DFT results

- Mo$_2$S$_3$Se$_5$W$_2$ (Pm), biaxially strained by +2.4% in the (001) plane: PBE+D3(BJ) lattice parameter a 5.723 Å, lattice parameter b 3.309 Å, lattice constant c 12.46 Å, calculated density 7.396 g/cm^3, average nearest-neighbor distance ⟨d$_{NN}$⟩ 2.472 Å, d$_{min}$(W–first shell) 2.413 Å
- HfZr2TiO8 (P-4m2): DFT (PBE) lattice parameter a 3.566 Å, lattice constant c 10.55 Å, calculated density 6.648 g/cm^3, average nearest-neighbor distance ⟨d$_{NN}$⟩ 2.031 Å
- ordered Zr$_{0.25}$Hf$_{0.75}$Si (Pm), external pressure of 2 GPa: DFT (r2SCAN) lattice parameter a 5.224 Å, lattice parameter b 3.760 Å, lattice constant c 6.868 Å, calculated density 9.096 g/cm^3, average nearest-neighbor distance ⟨d$_{NN}$⟩ 2.570 Å
- CoMnSb$_4$ (P2/m): DFT (PBEsol) lattice parameter a 5.682 Å, lattice parameter b 3.299 Å, lattice constant c 6.469 Å, calculated density 8.230 g/cm^3, average nearest-neighbor distance ⟨d$_{NN}$⟩ 2.534 Å, lattice parameter β (conventional cell) 90.03 degrees